Computed values

At the PET-OMat-S (machine-learned potential) level, CuFeCl3Br (space group P1) shows an arithmetic mean of the Voigt and Reuss shear moduli of 4.63 GPa, an isotropic Young's modulus in the Voigt–Reuss–Hill (VRH) scheme of 11.03 GPa, a polycrystalline Poisson's ratio ν (Hill average) of 0.191, an isotropic aggregate V_P of 2.042 km s⁻¹, a shear sound speed (polycrystalline) of 1.262 km s⁻¹ and a Debye temperature (elastic) of 134.7 K.
At the PET-OMat-S (machine-learned potential) level, orthorhombic Ba2AlP2 (space group No. 36) shows an arithmetic mean of the Voigt and Reuss shear moduli of 18.75 GPa, an isotropic Young's modulus in the Voigt–Reuss–Hill (VRH) scheme of 47.39 GPa, a polycrystalline Poisson's ratio ν (Hill average) of 0.264, an isotropic aggregate V_P of 3.869 km s⁻¹, a shear sound speed (polycrystalline) of 2.191 km s⁻¹ and a Debye temperature (elastic) of 231.1 K.
According to SevenNet-l3i5 (machine-learned potential), rhombohedral Mg2PtGaO6 (space group No. 146) has an arithmetic mean of the Voigt and Reuss shear moduli of 59.04 GPa, an isotropic Young's modulus in the Voigt–Reuss–Hill (VRH) scheme of 157.2 GPa, an elastic stiffness c11 of 248.4 GPa, an elastic stiffness c12 of 121.8 GPa, an elastic stiffness c13 of 110.2 GPa and an elastic stiffness c33 of 223.7 GPa.
At the DFT-PBEsol level, KNa2AgO2 (space group I4/mmm) shows an arithmetic mean of the Voigt and Reuss shear moduli of 14.13 GPa, an isotropic Young's modulus in the Voigt–Reuss–Hill (VRH) scheme of 38.07 GPa, an elastic stiffness c11 of 71.25 GPa, an elastic stiffness c12 of 22.94 GPa and an elastic stiffness c13 of 26.03 GPa.
According to r²SCAN+D3(BJ), triclinic C10Br22 (space group No. 2) (remark: doubtful: the cells may differ in a second way, such as a distortion that only some of them made, so their differences needn't come from the stated change) has an arithmetic mean of the Voigt and Reuss shear moduli of 5.16 GPa and an isotropic Young's modulus in the Voigt–Reuss–Hill (VRH) scheme of 13.38 GPa.
At the DFT-r2SCAN level, tetragonal Ba4CaO5 (space group No. 87) (cell parameters taken from Sr4CaO5) shows an arithmetic mean of the Voigt and Reuss shear moduli of 47.68 GPa, an isotropic Young's modulus in the Voigt–Reuss–Hill (VRH) scheme of 127.1 GPa, an elastic stiffness c11 of 262.9 GPa, an elastic stiffness c12 of 112.1 GPa and an elastic stiffness c13 of 61.78 GPa.
At the PET-OMAD-S (machine-learned potential) level, monoclinic Cd3Zn2Te5 (space group No. 8) shows an arithmetic mean of the Voigt and Reuss shear moduli of 16.76 GPa, an isotropic Young's modulus in the Voigt–Reuss–Hill (VRH) scheme of 44.52 GPa, a polycrystalline Poisson's ratio ν (Hill average) of 0.328, an isotropic aggregate V_P of 3.359 km s⁻¹, a shear sound speed (polycrystalline) of 1.698 km s⁻¹ and a Debye temperature (elastic) of 179.2 K.
According to DFT-r2SCAN, tetragonal Rb5RhTeO2 (space group No. 123) (cell parameters taken from Rb5RhSeO2) has an arithmetic mean of the Voigt and Reuss shear moduli of 11.37 GPa, an isotropic Young's modulus in the Voigt–Reuss–Hill (VRH) scheme of 29.93 GPa, an elastic stiffness c11 of 47.17 GPa, an elastic stiffness c12 of 11.45 GPa, an elastic stiffness c13 of 17.04 GPa and an elastic stiffness c33 of 61.76 GPa.
According to MACE-MPA-0 (machine-learned potential), trigonal Sr3Ag2Zn2Sb4 (space group No. 164) has an arithmetic mean of the Voigt and Reuss shear moduli of 21.38 GPa, an isotropic Young's modulus in the Voigt–Reuss–Hill (VRH) scheme of 54.16 GPa, an elastic stiffness c11 of 81.66 GPa, an elastic stiffness c12 of 33.63 GPa, an elastic stiffness c13 of 22.14 GPa and an elastic stiffness c33 of 46.85 GPa.
At the PET-MAD-S 1.6 (machine-learned potential) level, trigonal RaZn2P2 (space group No. 164) shows an arithmetic mean of the Voigt and Reuss shear moduli of 34.88 GPa, an isotropic Young's modulus in the Voigt–Reuss–Hill (VRH) scheme of 86.81 GPa, an elastic stiffness c11 of 101.0 GPa, an elastic stiffness c12 of 26.33 GPa, an elastic stiffness c13 of 32.61 GPa and an elastic stiffness c33 of 128.5 GPa.
At the PET-OMAD-S (machine-learned potential) level, Sn4CdTe5 (space group I4) shows an arithmetic mean of the Voigt and Reuss shear moduli of 20.24 GPa, an isotropic Young's modulus in the Voigt–Reuss–Hill (VRH) scheme of 52.41 GPa, an elastic stiffness c11 of 92.47 GPa, an elastic stiffness c12 of 28.44 GPa, an elastic stiffness c13 of 7.87 GPa and an elastic stiffness c33 of 109.2 GPa.
According to MACE-MPA-0 (machine-learned potential), Ag2InGaO4 (space group P-31m) has an arithmetic mean of the Voigt and Reuss shear moduli of 40.70 GPa, an isotropic Young's modulus in the Voigt–Reuss–Hill (VRH) scheme of 109.1 GPa, a maximum zone-centre vibrational frequency of the computational cell of 598.7 cm-1, an energy relative to the ordered P-3m1 structure of -22.77 meV atom⁻¹, a polycrystalline Poisson's ratio ν (Hill average) of 0.340 and an isotropic aggregate V_P of 4.919 km s⁻¹.
At the BEEF-vdW level, Rn (space group Fm-3m) (started as fcc) shows an arithmetic mean of the Voigt and Reuss shear moduli of 1.30 GPa, an isotropic Young's modulus in the Voigt–Reuss–Hill (VRH) scheme of 3.41 GPa, an elastic stiffness c11 of 3.91 GPa, an elastic stiffness c12 of 2.55 GPa and an elastic stiffness c44 of 2.01 GPa.
According to PET-OMat-S (machine-learned potential), rhombohedral LaAu (space group No. 166) (remark: doubtful: it relaxed to a cell whose proportions differ from the given one's by over 8%) has an arithmetic mean of the Voigt and Reuss shear moduli of 9.48 GPa, an isotropic Young's modulus in the Voigt–Reuss–Hill (VRH) scheme of 26.95 GPa, a relative total energy (Pnma phase taken as zero) of 113.0 meV atom⁻¹, a polycrystalline Poisson's ratio ν (Hill average) of 0.421, an isotropic aggregate V_P of 2.745 km s⁻¹ and a shear sound speed (polycrystalline) of 1.016 km s⁻¹.
At the DFT-r2SCAN level, BaAgLiSe2 (space group Cmme) shows an arithmetic mean of the Voigt and Reuss shear moduli of 18.47 GPa, an isotropic Young's modulus in the Voigt–Reuss–Hill (VRH) scheme of 48.40 GPa, a polycrystalline Poisson's ratio ν (Hill average) of 0.310, an isotropic aggregate V_P of 3.520 km s⁻¹ and a shear sound speed (polycrystalline) of 1.846 km s⁻¹.
At the DFT-r2SCAN level, orthorhombic GaAl4PAs4 (space group No. 44) (cell parameters taken from InAl4PAs4) shows an arithmetic mean of the Voigt and Reuss shear moduli of 45.66 GPa, an isotropic Young's modulus in the Voigt–Reuss–Hill (VRH) scheme of 110.8 GPa, a polycrystalline Poisson's ratio ν (Hill average) of 0.213, an isotropic aggregate V_P of 5.891 km s⁻¹ and a shear sound speed (polycrystalline) of 3.555 km s⁻¹.
At the r²SCAN+rVV10 level, rhombohedral Sb4SeS2 (space group No. 166) shows an arithmetic mean of the Voigt and Reuss shear moduli of 21.06 GPa, an isotropic Young's modulus in the Voigt–Reuss–Hill (VRH) scheme of 53.22 GPa, an elastic stiffness c11 of 92.37 GPa, an elastic stiffness c12 of 33.30 GPa, an elastic stiffness c13 of 26.58 GPa and an elastic stiffness c33 of 32.55 GPa.
At the MACE-MPA-0 (machine-learned potential) level, tetragonal Sc2GaAlN4 (space group No. 82) shows an arithmetic mean of the Voigt and Reuss shear moduli of 48.65 GPa, an isotropic Young's modulus in the Voigt–Reuss–Hill (VRH) scheme of 130.6 GPa, an elastic stiffness c11 of 172.8 GPa, an elastic stiffness c12 of 116.1 GPa, an elastic stiffness c13 of 121.7 GPa and an elastic stiffness c33 of 178.8 GPa.
According to SevenNet-0 (machine-learned potential), monoclinic Cr3Rh7 (space group No. 12) (remark: not the ground state) has an arithmetic mean of the Voigt and Reuss shear moduli of 51.25 GPa, an isotropic Young's modulus in the Voigt–Reuss–Hill (VRH) scheme of 143.7 GPa, a polycrystalline Poisson's ratio ν (Hill average) of 0.402, an isotropic aggregate V_P of 5.409 km s⁻¹, a shear sound speed (polycrystalline) of 2.192 km s⁻¹ and a Debye temperature (elastic) of 309.2 K.
At the SevenNet-0 (machine-learned potential) level, Cd2InBiO6 (space group R3) shows an arithmetic mean of the Voigt and Reuss shear moduli of 45.38 GPa, an isotropic Young's modulus in the Voigt–Reuss–Hill (VRH) scheme of 121.4 GPa, an elastic stiffness c11 of 210.3 GPa, an elastic stiffness c12 of 117.4 GPa, an elastic stiffness c13 of 87.17 GPa and an elastic stiffness c33 of 149.0 GPa.
At the DFT-r2SCAN level, monoclinic Li2YScS4 (space group No. 10) (cell parameters taken from Li2YScSe4) shows an arithmetic mean of the Voigt and Reuss shear moduli of 19.23 GPa, an isotropic Young's modulus in the Voigt–Reuss–Hill (VRH) scheme of 47.43 GPa, a polycrystalline Poisson's ratio ν (Hill average) of 0.233, an isotropic aggregate V_P of 4.601 km s⁻¹ and a shear sound speed (polycrystalline) of 2.715 km s⁻¹.
At the DFT-PBEsol level, rhombohedral ZnInPTe (space group No. 160) shows an arithmetic mean of the Voigt and Reuss shear moduli of 27.52 GPa, an isotropic Young's modulus in the Voigt–Reuss–Hill (VRH) scheme of 71.39 GPa, an elastic stiffness c11 of 103.4 GPa, an elastic stiffness c12 of 40.34 GPa and an elastic stiffness c13 of 32.88 GPa.
According to MACE-MPA-0 (machine-learned potential), MnFe2PdCo2 (space group P4mm) has an arithmetic mean of the Voigt and Reuss shear moduli of 69.02 GPa, an isotropic Young's modulus in the Voigt–Reuss–Hill (VRH) scheme of 182.8 GPa, an elastic stiffness c11 of 238.5 GPa, an elastic stiffness c12 of 116.3 GPa, an elastic stiffness c13 of 161.1 GPa and an elastic stiffness c33 of 210.3 GPa.
According to EAM (force field), tetragonal Ni8Mg (space group No. 139) has an arithmetic mean of the Voigt and Reuss shear moduli of 43.34 GPa, an isotropic Young's modulus in the Voigt–Reuss–Hill (VRH) scheme of 116.3 GPa, an elastic stiffness c11 of 168.4 GPa, an elastic stiffness c12 of 84.06 GPa, an elastic stiffness c13 of 108.4 GPa and an elastic stiffness c33 of 166.7 GPa.